We ran HSEsol on tetragonal Ti3Ru2Fe [P4/mmm] (remark: doubtful: the average over energy may be far from the value at the Fermi level itself, and can even change the other way) and found that its mean density of states in a window of roughly ±0.4 eV centred on E_F is 0.158 states/eV per atom.
When a neutral vacant gold site (site 2 of 3) in monoclinic Au5In [P2/m] (36-atom simulation cell) is calculated with r²SCAN, the mean density of states in a window of roughly ±0.4 eV centred on E_F is 0.295 states/eV per atom.